Ga2AlAs3 (space group P3m1, #156), neutral As vacancy (next to 1 Al and 3 Ga), 24-atom cell by PBE0 (remark: doubtful) → total spin magnetic moment of the cell 0.000 μB, max. atomic spin moment ms 0.000 μB
zinc selenide (ZnSe) (space group I-4m2, #119), neutral Zn vacancy, under -1% of biaxial strain in the (001) plane, 32-atom cell by PBE (remark: doubtful: the moment doesn't fit the electron count, so bands are partly filled on this k-mesh) → total spin magnetic moment of the cell 0.861 μB, max. atomic spin moment ms 0.076 μB
HfZrSi2O8 (space group I-4m2), Bi substituting for Si (site 2 of 2), 1 in 6 by PBEsol → total spin magnetic moment of the cell 0.999 μB, max. atomic spin moment ms 0.252 μB
gamma-HMnO2, neutral O vacancy (4-fold site), 32-atom cell by PBEsol → total spin magnetic moment of the cell 0.000 μB, max. atomic spin moment ms 3.430 μB
Al3As2Sb (space group Imm2), neutral Sb vacancy, 30-atom cell by PBEsol (remark: doubtful: the moment doesn't fit the electron count, so bands are partly filled on this k-mesh) → total spin magnetic moment of the cell 0.750 μB, max. atomic spin moment ms 0.038 μB
α-cristobalite GeO2 (space group P41212), Sb substituting for Ge, 1 in 8 by PBE+D3 → total spin magnetic moment of the cell 1 μB, max. atomic spin moment ms 0.181 μB
lithium chromium oxide (LiCrO2) (space group C2/m, #12), neutral Cr antisite on the Li site, 32-atom cell by PBE (remark: doubtful: the moment doesn't fit the electron count, so bands are partly filled on this k-mesh) → total spin magnetic moment of the cell 3.921 μB, max. atomic spin moment ms 3.465 μB
iron antimonate (FeSbO4) (space group Cmmm, #65), F substituting for O (next to 1 Fe and 2 Sb), 1 in 16 by r2SCAN (remark: doubtful) → total spin magnetic moment of the cell 0.111 μB, max. atomic spin moment ms 3.903 μB
MgCd3Zn2O6 (space group P3m1), Cu substituting for Zn (site 2 of 2), 16.7% Cu by r2SCAN → total spin magnetic moment of the cell 1.077 μB, max. atomic spin moment ms 0.695 μB
α-tungsten trioxide (space group P4/nmm, #129), neutral O vacancy (next to 1 W), 32-atom cell by PBE (remark: doubtful) → total spin magnetic moment of the cell 0.444 μB, max. atomic spin moment ms 0.063 μB
hexagonal GST-147 (space group P-3m1, #164), Ti substituting for Sb (site 1 of 2), 25% Ti by rev-vdW-DF2 → total spin magnetic moment of the cell 1 μB, max. atomic spin moment ms 0.847 μB
CaFCl (space group P63/mmc, #194), La substituting for Ca, 1 in 8 by PBEsol (remark: doubtful: the moment doesn't fit the electron count, so bands are partly filled on this k-mesh) → total spin magnetic moment of the cell 0.773 μB, max. atomic spin moment ms 0.347 μB